compound	system	method	remark	electron barrier [eV]	hole barrier [eV]
P-3m1 Sb2Te(0001) on Fm-3m Rb2TeCl6(111)	-	r2SCAN+rVV10 with HSE06 band edges	this method failed a lab check: a barrier's change between two metals on one substrate	0.41	2.66
Al in place of Ge at the interface of NiGe(212) on Ge(001)	1.55×10¹⁴ per cm²	r2SCAN meta-GGA	the Fermi level reaches a band edge; an idealized interface; this method failed its lab check	0.36	0.00
cubic KI (100) contacted by orthorhombic ScSi (001)	-	r2SCAN+rVV10 with HSE06 band edges	this method failed a lab check: a barrier's change between two metals on one substrate	1.25	3.46
a-Ca$_{0.8}$Al$_{0.2}$O$_{1.1}$–SiGe interface	-	r2SCAN with hybrid band edges	a learned potential made the glass; this method failed its lab check	1.905	2.688